Simulation summary

Cd4 S1 Se3 (space group Pmn21) by r2SCAN+rVV10 → magnetic moment 0.0 μB/atom
zinc manganese tin oxide ZnMnSnO4 (space group P4122) by r2SCAN+U → magnetic moment 0.0 μB/atom
SrNi3B (space group Imma) by r2SCAN+rVV10 → magnetic moment 0.0 μB/atom
BaPtAl6 (space group P4/mmm) by r2SCAN → magnetic moment 0.0 μB/atom
intermetallic Sc3Au5 (space group P4/mmm) by r2SCAN → magnetic moment 0.0 μB/atom
F1 O12 Pb5 Ta3 (space group P63/m) by r2SCAN → magnetic moment 0.0 μB/atom
Cd4ZnS5 (space group Cmc21) by r2SCAN → magnetic moment 0.0 μB/atom
zirconium vanadium germanide ZrVGe (space group I4/mmm) by PBEsol → magnetic moment 0.0 μB/atom
Sr8Zr7RuO24 (space group P-1) by r2SCAN0 (remark: the magnetic order is undecided) → magnetic moment 0.1 μB/atom
intermetallic PuNi2Ga (space group Pmma) by r2SCAN+rVV10 → magnetic moment 0.0 μB/atom
cotunnite-type SnCl2 (space group Pnma) by r2SCAN+rVV10 → magnetic moment 0.0 μB/atom
niobium nickel telluride NbNi6Te2 (space group I4mm) by r2SCAN → magnetic moment 0.0 μB/atom
intermetallic Ca4Ag3Zn (space group Pmm2) by r2SCAN+rVV10 → magnetic moment 0.0 μB/atom
neodymium tantalum oxide NdTaO4 (space group P2/c) by r2SCAN (remark: 4f moments left out) → magnetic moment 0.0 μB/atom
lithium carbide LiC12 (space group P6/mmm) by r2SCAN+D4 → magnetic moment 0.0 μB/atom
monoclinic Cu2GeS3 by HSE06 → magnetic moment 0.0 μB/atom
intermetallic Cu8Al3 (space group C2/m) by r2SCAN+rVV10 → magnetic moment 0.0 μB/atom
F2 K9 O32 Si12 Y3 (space group P-1) by r2SCAN → magnetic moment 0.0 μB/atom
Ge1 Hg1 Te1 (space group Imm2) by r2SCAN+rVV10 → magnetic moment 0.0 μB/atom
titanium vanadium nitride Ti15VN8 (space group Imm2) by r2SCAN → magnetic moment 0.0 μB/atom
Li2Ni2N (space group P4/mmm) by r2SCAN (remark: the magnetic order is undecided) → magnetic moment 0.0 μB/atom
zirconium silicide ZrSi2 (space group P6422) by r2SCAN → magnetic moment 0.0 μB/atom
niobium arsenide NbAs (space group P-6m2) by r2SCAN → magnetic moment 0.0 μB/atom
intermetallic Ti2VPd (space group P42/mmc) by r2SCAN → magnetic moment 0.0 μB/atom
Mg2 P4 Si1 Sn1 (space group I-4) by r2SCAN+rVV10 → magnetic moment 0.0 μB/atom
strontium hafnium sulfide Sr2HfS4 (space group Pbca) by r2SCAN → magnetic moment 0.0 μB/atom
TiAlSi (space group Cmcm) by r2SCAN → magnetic moment 0.0 μB/atom
Ba1 Nb1 O6 Sr1 Zr1 (space group P4mm) by PBEsol → magnetic moment 0.0 μB/atom
MgFe(CO3)2 (space group R-3) by r2SCAN+rVV10 → magnetic moment 0.0 μB/atom
pyrochlore Lu2Ru2O7 by r2SCAN (remark: the magnetic order is undecided) → magnetic moment 0.0 μB/atom
As7 C8 Sn1 Ta16 (space group P-6m2) by r2SCAN → magnetic moment 0.0 μB/atom
barium lanthanum telluride Ba5La3Te8 (space group R-3m) by r2SCAN → magnetic moment 0.0 μB/atom